Simulation summary

Task: estimate the r2SCAN+D4 result for PbVO3Cl (Pnma).
Answer: E<sub>form</sub> -2.1 eV atom⁻¹